Computed values

* CoAgGa2 (Amm2): PBE formation energy 0.0 eV/atom
* NbWCN (Pmm2): MACE-MPA-0 (machine-learned potential) formation energy -0.4 eV/atom
* Cr2ZrTiN4 (Pmm2): r²SCAN (remark: doubtful: it includes the strain energy of another functional's geometry) formation energy -1.3 eV/atom
* Ti2V2Si3Hf (Pm): r²SCAN (remark: doubtful: it includes the strain energy of another functional's geometry) formation energy -0.4 eV/atom
* ZrGeSi4N8 (Pm): PBEsol formation energy -1.0 eV/atom
* BaMg2Al2 (Cm): PET-OMat-S (machine-learned potential) formation energy -0.1 eV/atom
* Sc2Ga2AlN5 (C2/m): PBEsol formation energy -1.1 eV/atom
* Hf2Se3Te (P21/m): PBE+D3(BJ) formation energy -1.2 eV/atom
* CdGe2Cl6 (P-3m1): optB88-vdW formation energy -1.1 eV/atom
* MnCo3 (P-6m2): MACE-MPA-0 (machine-learned potential) formation energy 0.0 eV/atom
* B2PN (P-4m2): r²SCAN formation energy -0.4 eV/atom
* BaSnO3 (R32): MACE-MPA-0 (machine-learned potential) formation energy -2.1 eV/atom
* ordered Zr0.8Ti0.2N (C2/m): PBE formation energy -1.7 eV/atom
* MgZnO2 (Pmn21): PBEsol formation energy -2.1 eV/atom
* Bi3Ta2N3O4 (I-4m2): MACE-MPA-0 (machine-learned potential) formation energy -1.0 eV/atom
* MgHgSe2 (P-4m2): MS2 formation energy -0.8 eV/atom